Computed values

According to HSE12, Pt2Co3Ni2Al7 (P2/m) has a magnetic moment per atom of 0.32 μ_B/atom. At the hybrid DFT (HSE06) level, Ga₃FeN₄ (P-43m, cubic) (remark: not the ground state) shows a magnetic moment per atom of 0.62 μ_B/atom.